DFT results

BaNb₄O₆ (P4/mmm), substitutional H impurity at the O site (H_O) (6-fold site), 1 out of 24 by DFT-HSE06 -> substitution energy 3.89 eV